Calculated properties

HSE06+D3(BJ) predicts that an O vacancy with added 2 H near the interface of amorphous Al2O3 on monolayer WSe2 (1.7 Å into the amorphous Al2O3 from interface 1) (remark: one site in one model; one charge is only metastable; the passivant doesn't stay bonded at the defect; a nearby site is lower; a lower state of another sort isn't counted; includes a wider rearrangement of the stack; an unsure charge correction; this method missed its lab check) has an E(+4/+2) − Ev, 1L-WSe2 of -0.25 eV.